DFT results

orthorhombic SbSBr (Pnma) | PBE+D3(BJ) | longest Sb–neighbour distance in the first coordination sphere 2.946 angstrom
β-Sb<sub>2</sub>Te<sub>3</sub> (C2/m), pressure: 2 GPa | PBE+D3(BJ) | longest Sb–neighbour distance in the first coordination sphere 3.222 angstrom | relative change in volume ΔV/V<sub>0</sub> -5.149 %
monoclinic ScSb<sub>3</sub>Se<sub>3</sub>Te<sub>3</sub> (Cm), pressure: 3 GPa | PBE | longest Sb–neighbour distance in the first coordination sphere 3.462 angstrom | relative change in volume ΔV/V<sub>0</sub> -16.50 %
orthorhombic Ga<sub>4</sub>PAs<sub>2</sub>Sb (Amm2), -1% uniaxial deformation along [010] | PBE | longest Sb–neighbour distance in the first coordination sphere 2.614 angstrom | average lateral strain 0.222 %
orthorhombic Ga<sub>2</sub>AlAs<sub>2</sub>Sb (Imm2), +0.75% uniaxial deformation along [100] | r2SCAN | longest Sb–neighbour distance in the first coordination sphere 2.625 angstrom | average lateral strain -0.170 %
monoclinic Al<sub>6</sub>PAs<sub>3</sub>Sb<sub>2</sub> (Cm), pressure: 4 GPa | PBE | longest Sb–neighbour distance in the first coordination sphere 2.631 angstrom | relative change in volume ΔV/V<sub>0</sub> -5.552 %
orthorhombic SbGaS<sub>2</sub>Te (Imm2), pressure: 2 GPa | r2SCAN | longest Sb–neighbour distance in the first coordination sphere 2.824 angstrom | relative change in volume ΔV/V<sub>0</sub> -8.528 %
monoclinic CuSb<sub>4</sub>AlTe<sub>8</sub> (C2/m), +1% uniaxial deformation along [010] | rev-vdW-DF2 | longest Sb–neighbour distance in the first coordination sphere 3.313 angstrom | average lateral strain -0.327 %
monoclinic KSbSe<sub>2</sub> (P2/c), biaxially strained by -3% in the (100) plane | PBE | longest Sb–neighbour distance in the first coordination sphere 2.920 angstrom | ε<sub>⊥</sub> (normal to the (100) plane) 2.304 %
monoclinic SnGeSb<sub>4</sub>Se<sub>8</sub> (Cm), biaxially strained by -3% in the (010) plane | PBEsol | longest Sb–neighbour distance in the first coordination sphere 3.014 angstrom | ε<sub>⊥</sub> (normal to the (010) plane) 0.670 %
orthorhombic KSbO<sub>3</sub> (Pnma), biaxially strained by +2.4% in the (100) plane | PBEsol | longest Sb–neighbour distance in the first coordination sphere 2.042 angstrom | ε<sub>⊥</sub> (normal to the (100) plane) -1.199 %
orthorhombic InGa<sub>3</sub>As<sub>2</sub>Sb<sub>2</sub> (Amm2), biaxially strained by +4.5% in the (010) plane | r2SCAN | longest Sb–neighbour distance in the first coordination sphere 2.816 angstrom | ε<sub>⊥</sub> (normal to the (010) plane) -2.223 %
Al3As2Sb (Imm2), +1.6% uniaxial strain along [100] | PBEsol | longest Sb–neighbour distance in the first coordination sphere 2.659 angstrom | average lateral strain -0.420 %
monoclinic InGa<sub>2</sub>AlSb<sub>2</sub>As<sub>2</sub> (Cm), pressure: 1 GPa | PBE | longest Sb–neighbour distance in the first coordination sphere 2.813 angstrom | relative change in volume ΔV/V<sub>0</sub> -1.912 %
monoclinic Ga<sub>8</sub>P<sub>3</sub>As<sub>2</sub>Sb<sub>3</sub> (Pm), biaxially strained by +1.2% in the (100) plane | PBE | longest Sb–neighbour distance in the first coordination sphere 2.698 angstrom | ε<sub>⊥</sub> (normal to the (100) plane) -0.631 %
orthorhombic InGaPSb (Pmm2), biaxially strained by -0.8% in the (001) plane | PBE | longest Sb–neighbour distance in the first coordination sphere 2.797 angstrom | ε<sub>⊥</sub> (normal to the (001) plane) 0.733 %
orthorhombic In<sub>2</sub>AlAs<sub>2</sub>Sb (Imm2), biaxially strained by -2.4% in the (010) plane | PBEsol | longest Sb–neighbour distance in the first coordination sphere 2.743 angstrom | ε<sub>⊥</sub> (normal to the (010) plane) 1.872 %
monoclinic Al<sub>4</sub>P<sub>2</sub>AsSb (Cm), +1.5% uniaxial deformation along [010] | PBE | longest Sb–neighbour distance in the first coordination sphere 2.660 angstrom | average lateral strain -0.366 %
TaSbO5 (Pm), +1.2% uniaxial strain along [010] | PBE | longest Sb–neighbour distance in the first coordination sphere 2.136 angstrom | average lateral strain -0.055 %
orthorhombic MoSb<sub>2</sub> (Pnnm), biaxially strained by -0.8% in the (001) plane | PBEsol | longest Sb–neighbour distance in the first coordination sphere 3.190 angstrom | ε<sub>⊥</sub> (normal to the (001) plane) 0.715 %
monoclinic BaSb<sub>2</sub> (P2<sub>1</sub>/m), +1.2% uniaxial deformation along [001] | PBEsol | longest Sb–neighbour distance in the first coordination sphere 2.935 angstrom | average lateral strain -0.348 %
BiSbO4 (Cmmm), +0.8% uniaxial strain along [010] | PBE | longest Sb–neighbour distance in the first coordination sphere 2.101 angstrom | average lateral strain -0.079 %
orthorhombic GeSb<sub>2</sub>Se<sub>2</sub>Te<sub>2</sub> (Imm2), pressure: 2 GPa | PBEsol | longest Sb–neighbour distance in the first coordination sphere 3.182 angstrom | relative change in volume ΔV/V<sub>0</sub> -4.375 %
orthorhombic InAlPSb (Pmm2), biaxially strained by -1% in the (001) plane | PBE | longest Sb–neighbour distance in the first coordination sphere 2.783 angstrom | ε<sub>⊥</sub> (normal to the (001) plane) 0.990 %
Sb2WO6 (Aea2), -2% biaxial strain in the (010) plane | PBEsol | longest Sb–neighbour distance in the first coordination sphere 2.358 angstrom | ε<sub>⊥</sub> (normal to the (010) plane) 3.035 %
orthorhombic In<sub>2</sub>GaAlSbAs<sub>3</sub> (Pmm2), +1% uniaxial deformation along [010] | PBEsol | longest Sb–neighbour distance in the first coordination sphere 2.772 angstrom | average lateral strain -0.272 %
Tl2BiSbTe4 (C2/m), +1.5% uniaxial strain along [100] | PBE | longest Sb–neighbour distance in the first coordination sphere 3.115 angstrom | average lateral strain -0.403 %
monoclinic SbBN<sub>2</sub> (C2/m), biaxially strained by -2.4% in the (100) plane | rVV10 | longest Sb–neighbour distance in the first coordination sphere 2.087 angstrom | ε<sub>⊥</sub> (normal to the (100) plane) 1.899 %
Ga3PAsSb (Imm2) | PBEsol | longest Sb–neighbour distance in the first coordination sphere 2.590 angstrom
Ga5As3Sb2 (Cm), -2.4% biaxial strain in the (001) plane | PBEsol | longest Sb–neighbour distance in the first coordination sphere 2.624 angstrom | ε<sub>⊥</sub> (normal to the (001) plane) 1.794 %